1. O$_{8}$SmTlW$_{2}$ (C2/c, No. 15): hybrid DFT (HSE06) (remark: 4f levels left out) theoretical band-gap energy 4.3 eV
2. Si$_{4}$TaW (P4/mmm, No. 123), (111) slab: r2SCAN+rVV10 work function 4.2 eV
3. hexagonal ErGaO$_{3}$: hybrid DFT (HSE06) (remark: 4f levels left out) theoretical minimum vertical gap between the valence and conduction bands 4.80 eV
4. AlHf$_{2}$N MAX phase, spin-orbit: if heavy: the Boltzmann equation for a metal (on r2SCAN's electron-phonon coupling, with PBEsol's spin-orbit correction) phonon-limited electrical resistivity at 300 K 20.13 μΩ·cm, r2SCAN electron-phonon resistivity at 300 K in the lowest-resistivity direction, including any SOC correction 17.81 μΩ·cm, r2SCAN electrical resistivity anisotropy ratio (max/min, including any SOC correction) 1.53, electron mean free path λ at 300 K (r2SCAN, with any SOC correction) 8.3 nm, Drude relaxation time at 300 K (r2SCAN, with any spin-orbit correction) 13.4 fs, r2SCAN resistivity of a square wire of width 8 nm at 300 K, including any spin-orbit correction 32.0 μΩ·cm